We ran GGA-PBEsol on a neutral Pd vacancy (next to 7 Ag, 1 Mg and 4 Pd) in MgPd6Ag5 (C2/m) (36-atom cell) and found that its electronic DOS in a window of about ±0.4 eV centered on the Fermi energy is 0.481 states/eV per atom.

We ran r2SCAN+SOC on Sn_Po in Hg2PoTe (P4/mmm) (1/8 substitution) and found that its electronic DOS in a window of about ±0.4 eV centered on the Fermi energy is 0.523 states/eV per atom.